Calculated properties

Ca2Ir4Ga3Al (space group P-4m2), neutral Ca vacancy, 30-atom cell, from the pure elements
functional: PBEsol
defect formation energy: 4.16 eV

ordered Ta0.5Nb0.5W0.5Mo0.5 (space group Cmm2), Ta_W (q = 0) defect, 36-atom cell, from the pure elements
functional: PBEsol
defect formation energy: 0.02 eV

Zn6SeTe5 (space group Pm), V_Te (q = 0) defect (site 1 of 5), 24-atom cell, from the pure elements
functional: PBEsol
defect formation energy: 3.26 eV

Y8As3PS3 (space group R-3m), neutral P interstitial, 30-atom cell, from the pure elements
functional: PET-OMat-S (machine-learned potential)
defect formation energy: -3.59 eV

ZrCd (space group P4/nmm), V_Cd (q = 0) defect, 36-atom cell, Cd-rich
functional: MS-B86bl
remark: doubtful: it includes the strain energy of another functional's geometry
defect formation energy: 1.34 eV

SnPtS3Se (space group Cm), neutral S-on-Se antisite, 36-atom cell, from the pure elements
functional: vdW-DF-cx
remark: doubtful: it includes the strain energy of another functional's geometry
defect formation energy: -0.41 eV

TiSi4C5 (space group I-4), V_Ti (q = 0) defect, 40-atom cell, from the pure elements
functional: AM05
remark: doubtful: it includes the strain energy of another functional's geometry
defect formation energy: 7.14 eV

MgMnSn4 (space group Fmmm), V_Mn (q = 0) defect, 24-atom cell, from the pure elements
functional: PBEsol
defect formation energy: 0.67 eV

YFe2BSi (space group I4mm), Si_B (q = 0) defect, 25-atom cell, from the pure elements
functional: MACE-MPA-0 (machine-learned potential)
defect formation energy: -0.72 eV

Mn2Fe9Co5 (space group P4/mmm), V_Mn (q = 0) defect (site 2 of 2), 32-atom cell, from the pure elements
functional: r²SCAN
defect formation energy: 1.74 eV

Sn4Ge3Si5 (space group Pmm2), Ge_Sn (q = 0) defect (site 2 of 4), 24-atom cell, from the pure elements
functional: MACE-MPA-0 (machine-learned potential)
defect formation energy: -0.13 eV

BaAgBiS3 (space group P2_1/m), Ba_Bi (q = 0) defect, 24-atom cell, from the pure elements
functional: r2SCAN+D3(BJ)-ATM
defect formation energy: -2.76 eV